Calculated properties

We ran PBEsol on orthorhombic LiC(0 1 0) (No. 71) (slab thickness = 16.9 Å) and found that its E_surf is 0.93 J/m².
We ran PBE on the (100) surface of Pt2GeSi (Pmma) (5.0 Å film) and found that its E_surf is 0.57 J/m².